DFT results

Nb1 Pd1 Ta1 (space group P4/nmm) (-3% biaxial strain in the (001) plane) was studied in r²SCAN, where its lattice parameter along the a axis equals 3.192 Å, its lattice parameter c equals 9.730 Å, its D$_{calc}$ equals 12.74 g/cc, its mean NN distance equals 2.719 Å, its shortest Nb–neighbor distance in the first coordination shell equals 2.786 Å and its longest center-to-vertex distance in the Nb coordination polyhedron equals 3.378 Å.
Within MS-B86bl, O8 Si2 Sn1 Zr1 (space group I$\bar{4}$) (-3% biaxial strain in the (001) plane) is found to have a volume per atom of 9.8 Å³/atom.
Ag1 In3 P2 Se2 (space group P$\bar{4}$m2) was studied in MACE-MPA-0 (machine-learned potential), where its lowest q = 0 optical phonon frequency ν$_{opt}$ (minus sign if imaginary) equals 29.74 cm^-1.
Within GGA-PBEsol, YRu2Cu3 (space group P6/mmm) is found to have a B$_0$ of 164 GPa.